First-principles data

Compound; Case; Functional; Remark; Thermodynamic transition level ε(+3/+2) relative to the valence band maximum of amorphous InGaZnO4 [eV]; Thermodynamic transition level ε(+2/+1) relative to the valence band maximum of amorphous InGaZnO4 [eV]; Thermodynamic transition level ε(+1/0) relative to the valence band maximum of amorphous InGaZnO4 [eV]
O vacancy with added S near the amorphous Al2O3/amorphous InGaZnO4 interface; 5.1 Å deep in a-Al2O3, measured from interface 1; HISS; "one site in one model; a metastable level in HSE06; the same calculation in HSE06 missed its lab check"; 0.87; 3.26; 1.76